DFT (r2SCAN) run on cubic C6Cr23 [Fm-3m, No. 225], Mg-for-Cr substitution (4-fold site), on 1 of 23 sublattice sites finished: a = 10.55 Å, ⟨d⟩ from the doped site to its 4 NNs = 2.684 Å, volume change per atom = 1.960 %
hybrid DFT (HSE06) run on monoclinic HgN2 [C2/m, No. 12], (010) face, thickness t = 8.7 Å finished: electron affinity (EA) = 2.9 eV
HISS run on monoclinic S2Se2SnW [Cm, No. 8], ultrathin sheet, layer count 2 finished: calculated band gap Eg = 0.0 eV
hybrid DFT (HSE06) run on orthorhombic Ge2Ni2Pd4Si [Amm2, No. 38], Zn-for-Pd substitution (site 1 of 3), on 1 of 16 sublattice sites finished: ΔE_sub = 1.1 eV
DFT (LDA) run on trigonal AgBi2Pt [P-3m1, No. 164], (10-10) face, thickness t = 11.5 Å (remark: doubtful: it includes the strain energy of another functional's geometry) finished: surface formation energy = 0.8 J/m²
r2SCAN+D3(BJ) run on TaWO4 [Cm], sheet, 1 layer finished: mean density of states in a window of roughly ±0.2 eV centred on EF = 0.324 states/eV per atom
DFT (r2SCAN) run on monoclinic Co4Mo [C2/m, No. 12] (remark: doubtful: the result may have an error that comes from the set-up or the analysis) finished: Voigt–Reuss–Hill shear modulus = 78.48 GPa, Hill-averaged Young's modulus = 203.7 GPa
DFT (r2SCAN) run on IrRhZnAl [F-43m], Pt substituting for Rh, 1 in 8 finished: mean density of states in a window of roughly ±0.4 eV centred on EF = 0.247 states/eV per atom
DFT (PBEsol) run on hexagonal CoTi5 [P63/mmc, No. 194] finished: volume = 15 Å³/atom
SevenNet-0 (machine-learned potential) run on ZrTiAu2In4 [Cmmm] finished: volume = 21 Å³/atom
DFT (r2SCAN) run on hexagonal GeMn3Ta2 [P63/mmc, No. 194], neutral Ge vacancy, simulation box of 36 atoms finished: average displacement of first-nearest-neighbor atoms away from the defect site = -0.138 Å, maximum change in position of a host atom = 0.150 Å
DFT (LDA) run on Rh3Cu5 [Cmmm] finished: mean density of states in a window of roughly ±0.4 eV centred on EF = 1.131 states/eV per atom, largest local spin magnetic moment μ_spin = 0.025 Bohr magnetons
hybrid DFT (HSE06) run on rhombohedral NOZr3 [R-3, No. 148], (0001) face, thickness t = 20.8 Å finished: calculated band gap Eg = 0.0 eV
MACE-MPA-0 (machine-learned potential) run on orthorhombic AgBa2Sr [Pnma, No. 62] finished: K0 = 13 GPa
hybrid DFT (HSE06) run on trigonal ClCs3F2 [P-3m1, No. 164], (10-10) face, thickness t = 7.6 Å finished: surface formation energy = 0.3 J/m²
rev-vdW-DF2 run on tetragonal Ge2Ni2Yb [I4/mmm, No. 139], (100) face, thickness t = 6.0 Å (remark: doubtful: it includes the strain energy of another functional's geometry) finished: surface formation energy = 1.4 J/m²
DFT (PBEsol) run on tetragonal Ta8Zn [I4/mmm, No. 139], (100) face, thickness t = 9.6 Å finished: work function = 4.0 eV
hybrid DFT (HSE06) run on dolomite-type B2BaO6Sn, vanadium-for-Sn substitution, on 1 of 4 sublattice sites (remark: doubtful: it includes the strain energy of another functional's geometry) finished: ΔE_sub = -2.3 eV
DFT (PBEsol) run on rhombohedral CGe7 [R3m, No. 160], -1.6% biaxial strain in the (111) plane finished: mean density of states in a window of roughly ±0.4 eV centred on EF = 0.121 states/eV per atom
DFT (PBEsol) run on hexagonal Ru5W [P-62m, No. 189], (10-10) face, thickness t = 16.3 Å finished: work function = 4.6 eV
rMS-RPBEl run on tetragonal FeMg6O8V [P4/mmm, No. 123], neutral Mg vacancy (site 3 of 3), simulation box of 32 atoms finished: net spin magnetisation per cell = 12.29 Bohr magnetons, largest local spin magnetic moment μ_spin = 3.653 Bohr magnetons
optPBE-vdW run on tetragonal Ge2Ta3 [P4/mbm, No. 127], (100) face, thickness t = 6.8 Å finished: mean density of states in a window of roughly ±0.2 eV centred on EF = 0.922 states/eV per atom
hybrid DFT (HSE06) run on Ag2HgSnS4 [Pmn21] finished: calculated largest gap near EF = 1.084 eV, calculated HOMO-LUMO energy gap ΔEHL = 1.084 eV [measured: band gap = 1.32 eV (wurtzite-stannite)]
DFT (r2SCAN) run on huntite-type B4Fe3LaO12, neutral Fe vacancy, 40-atom supercell, elemental reference states (remark: not the ground state) finished: defect formation enthalpy ΔHf = 8.1 eV
DFT (r2SCAN) run on BaPt4Al4 [I4/m] finished: calculated band gap Eg = 0.0 eV
PBEsol+DMFT run on KSr2RuO5 [Immm], (010) surface, 9.1 Å film (remark: not the ground state) finished: largest screened d-shell local moment in the paramagnetic phase = 2.473 Bohr magnetons, maximum short-time (τ = 0) d-shell moment = 2.763 Bohr magnetons
rVV10 run on tetragonal Br2Ca3Cu2O4 [I4/mmm, No. 139], neutral Ca interstitial, simulation box of 33 atoms finished: mean density of states in a window of roughly ±0.4 eV centred on EF = 0.131 states/eV per atom
DFT (PBEsol) run on tetragonal HfNiY [P4/nmm, No. 129], (101) face, thickness t = 14.6 Å finished: surface formation energy = 1.7 J/m²
DFT (PBEsol) run on trigonal Hf2S2Se4Sn [P3m1, No. 156], P-for-Se substitution (site 2 of 4), on 1 of 16 sublattice sites (remark: doubtful) finished: net spin magnetisation per cell = 0.401 Bohr magnetons, largest local spin magnetic moment μ_spin = 0.106 Bohr magnetons
r2SCAN+rVV10 run on monoclinic BaInPd [C2/m, No. 12], (110) face, thickness t = 8.8 Å finished: surface formation energy = 1.0 J/m²
TM run on hexagonal MoN3Nb2 [P-6m2, No. 187], neutral antisite Mo on the Nb sublattice (site 2 of 3), 48-atom supercell, elemental reference states (remark: doubtful: it includes the strain energy of another functional's geometry) finished: defect formation enthalpy ΔHf = 2.0 eV
hybrid DFT (HSE06) run on orthorhombic In2N3Sc [Immm, No. 71] finished: calculated band gap Eg = 1.8 eV